Simulation summary

compound, symmetry, case, method, result
SnW₂O₈, P2/c, electron carriers, HSE06 + spin-orbit coupling, Seebeck coefficient at 900 K (doping 1e+18 per cm³) -644 μV/K; Seebeck coefficient at 900 K (doping 1e+19 per cm³) -447 μV/K; Seebeck coefficient at 900 K (doping 1e+20 per cm³) -256 μV/K; Seebeck coefficient at 900 K (doping 1e+21 per cm³) -100 μV/K
Y₆ZnSi₂S₁₄, P3, -, DFT-r2SCAN, electron Frohlich coupling 1.65; electron polaron binding 59 meV; electron polaron mass 1.0 m_e; mean longitudinal polar phonon 35 meV